r2SCAN+U gives CoHfF6 (space group P-1, #2) an E_form of -3.41 eV per atom. DFT (r2SCAN) predicts that GdThSi4 (space group P6/mmm, #191) has an E_form of -0.59 eV per atom.